DFT results

## MgSbS2I (space group C2/m)
r2SCAN+rVV10 results
volume: 25.1 Å³ per atom

## cubic Ti3AgN (space group Pm-3m)
r²SCAN results
states at the Fermi level: 0.49 per eV per atom

## trigonal Sr3PuRe2N8 (space group P-3m1)
r²SCAN results
field gradient Vzz (Re): -8.31 ×10²¹ V/m²
field gradient's asymmetry (Re): 0.01
quadrupole coupling size (Re): 390 MHz
highest NQR line (Re): 117 MHz

## ErRhSn (space group P-62m)
r²SCAN results
wavelength (dip in reflectance): 700 nm
reflectance (dip in reflectance): 43 %

## triclinic CrTi6O12 (space group P-1)
r2SCAN+U results
elastic constant (C11): 288 GPa
elastic constant (C12): 179 GPa
elastic constant (C13): 142 GPa
elastic constant (C22): 299 GPa
elastic constant (C23): 160 GPa
elastic constant (C33): 327 GPa

## tetragonal Mg4Hf (space group I4/mmm)
r²SCAN results
reflectance (450 nm): 77 %
reflectance (550 nm): 77 %
reflectance (633 nm): 66 %
reflectance (650 nm): 67 %

## orthorhombic Na2ScCrF8 (space group Cmmm)
r2SCAN+U results
volume: 13.1 Å³ per atom

## monoclinic AgTcO4Br (space group C2/m)
r²SCAN results
hole mass (at 14° from the normal to the ab plane): 1.2 m_e
hole mass (along b): 2.6 m_e
hole mass (at 14° from a): 10 m_e